DFT results

Compound  Symmetry  System  Functional  Remark  Result
LaInSe  P4/nmm  -  r²SCAN+rVV10  -  formation energy -1.45 eV/atom
Yb6Nb13C18  R-3  -  r2SCAN  -  formation energy -0.57 eV/atom
LaNiIr  Imma  (112) surface, no spin  r2SCAN  perhaps lowered by a distortion  surface energy γ 1.40 J/m^2
HoCuZn2O4  P-3m1  -  HSE06  -  density 6.55 g/cc; ΔE vs. competing phases 27 meV/atom
ZnBe4Te5  I-4  -  HSE06 with spin-orbit coupling  -  theoretical energy gap 2.44 eV
Li2Ga2C3  P-3m1  -  r²SCAN+rVV10  -  formation energy -0.16 eV/atom
tetragonal lanthanum vanadate  -  -  r2SCAN  -  theoretical smallest direct gap 3.47 eV
CuP15  P21/c  -  r2SCAN  -  net magnetic moment μ 0.00 Bohr magnetons per atom
Y3SiC  Cmcm  -  r2SCAN  -  density 4.63 g/cc; ΔE vs. competing phases 16 meV/atom; E_coh 5.55 eV/atom; Fermi-level density of states 0.36 per eV per atom
Sn28O41Se  P1  -  rev-vdW-DF2  -  theoretical energy gap 2.44 eV
ZnBeS2  Pna21  -  HSE06 with spin-orbit coupling where it matters, averaged at 300 K, over all directions  -  direction-averaged hole mass from HSE06 1.08 m_e
LaBeGe  P63/mmc  -  r2SCAN  -  B_0 82 GPa
BaLa2NiO5(001) slab  P-421m  -  r²SCAN+U+rVV10  -  surface energy γ 0.32 J/m^2
Li7BiS2  I4/mmm  -  r²SCAN+rVV10  -  formation energy -1.10 eV/atom
Sr2IrO4 (distrontium iridium tetroxide)  Cmce  -  SCAN  -  density 7.43 g/cc
TiV2MoO10  Pc  -  r²SCAN+rVV10  -  formation energy -2.56 eV/atom
Zn9Se8Cl2  Pm  -  r²SCAN+rVV10  -  formation energy -0.89 eV/atom
Sc3C2  C2/m  -  r2SCAN  -  theoretical energy gap 0.00 eV
Zn2ScAlO5(21-30) slab  P63/mmc  -  r2SCAN  -  surface energy γ 1.30 J/m^2
LaSc4As5  I4/m  -  r2SCAN  -  net magnetic moment μ 0.00 Bohr magnetons per atom
Ni16CrSi7O32  Cm  -  r²SCAN+U  -  modulus of rigidity (G) 79 GPa; E 203 GPa
LiCdZn7GaSe2S8  P21  -  r2SCAN  -  modulus of rigidity (G) 29 GPa; E 76 GPa
Y2FeSbO7  Imma  -  r²SCAN+U  -  formation energy -2.80 eV/atom
TiAsTe4  Cm  -  vdW-DF-cx  -  mean atomic volume 26.4 Å³ per atom